DFT results

When MoO2Br2 on the Si-precovered (16.9 atoms nm⁻²), Si-terminated tetragonal MoSi2(112) surface (supercell area of 1.24 nm²) is calculated with r2SCAN+rVV10//rev-vdW-DF2 (remark: the same calculation in rev-vdW-DF2 missed its lab check on clean surfaces; the surface itself rearranges; the layer rearranges into a lower form than its reference; the layer has a lower arrangement that the search missed), the adsorption energy ΔE_ads (exothermic negative) is -3.00 eV.

When Al(acac)(CH3)2 adsorbed on Al/Cu-terminated θ-CuAl2(101) (acac: acetylacetonate) is calculated with optB88-vdW//rev-vdW-DF2 (remark: the same calculation in rev-vdW-DF2 missed its lab check), the adsorption energy ΔE_ads (exothermic negative) is -1.31 eV and the formation energy (reference phases: Al(s), CH4(g), H2O(g), H2(g)) is 3.00 eV.